Simulation summary

phosphorus substituted for silicon at the (111) twin boundary in MnP-structured NiSi, one solute atom per 1.14 nm² by r²SCAN (remark: not checked against measurements) => E_seg,min (from a substitutional site in bulk NiSi, negative if bound) -0.41 eV